{"formula": "Li₁₂Ge₂S₅", "sg": "R3̄m", "case": "(011̄8) surface", "xc": "r²SCAN", "surface energy γ [J m⁻²]": 0.48}
{"formula": "Na2PtCuAl4Ge2", "sg": "I4/mmm", "case": "(001) surface", "xc": "r²SCAN", "surface energy γ [J m⁻²]": 0.23}
{"formula": "MgZnBeTe₃", "sg": "P1", "case": "(100) surface", "xc": "r²SCAN", "surface energy γ [J m⁻²]": 0.40}
{"formula": "Cs₂NdCl₅", "sg": "Pnma", "case": "(101) surface", "xc": "r2SCAN+rVV10", "remark": "perhaps lowered by a distortion", "surface energy γ [J m⁻²]": 0.18}
{"formula": "Na₃SbS₄", "sg": "C2", "case": "(110) surface", "xc": "DFT-LDA", "surface energy γ [J m⁻²]": 0.30}
{"formula": "Ta₃VO", "sg": "Cm", "case": "(010) surface", "xc": "r²SCAN", "surface energy γ [J m⁻²]": 2.29}
{"formula": "BaTa₂Se₄", "sg": "Pbcm", "case": "(100) surface", "xc": "r²SCAN", "remark": "perhaps lowered by a distortion", "surface energy γ [J m⁻²]": 0.56}
{"formula": "Cs₂CaCl₄", "sg": "Pbam", "case": "(011) surface", "xc": "r²SCAN", "surface energy γ [J m⁻²]": 0.19}